Calculated properties

Compound, Space group, Method, Average DOS within approximately ±0.4 eV of the Fermi level [states/eV per atom]
SrAg3Ga2, #191, r²SCAN, 0.433
Pt5SnP, #123, r2SCAN+SOC, 0.361